Calculated properties

Crystal	Symmetry	Theory	Remark	Result
Lu2V3Ge4	Pnma	r2SCAN meta-GGA	-	formation energy -0.7 eV/atom
Ag2MgGeTe4	I-42m	r2SCAN+rVV10	-	net magnetic moment 0.0 μB/atom
CoMoF7	P1	r2SCAN+U+rVV10	the magnetic order is undecided	net magnetic moment 0.0 μB/atom
NiRhSe4	Pca21	r2SCAN meta-GGA	-	formation energy -0.4 eV/atom
GaSi2	P-1	r2SCAN meta-GGA	-	volume 20 Å³/atom
CrPd5Ag4	R-3m	r2SCAN meta-GGA	-	largest atomic moment 3.31 μB; magnetisation 0.00 T; size of the spin polarisation at Fermi level 0.00 %; lead of parallel spins over the best other order -337 meV per magnetic atom
MgInSi	P-3m1	r2SCAN meta-GGA	-	net magnetic moment 0.0 μB/atom
Sc4Pt4BiSb3	P-43m	r2SCAN meta-GGA	-	net magnetic moment 0.0 μB/atom
CrMnAsF	P2/m	r2SCAN+rVV10	the magnetic order is undecided	largest atomic moment 4.32 μB; magnetisation 0.13 T; size of the spin polarisation at Fermi level 11 %; lead of parallel spins over the best other order -199 meV per magnetic atom
SrNiC	Cm	r2SCAN meta-GGA	-	volume 17 Å³/atom
SrBi2NiSe5	P21/m	r2SCAN meta-GGA	-	formation energy -0.8 eV/atom
(1 0 0) Na3MoN3 surface	Cmc21	r2SCAN meta-GGA	-	ionization energy 2.6 eV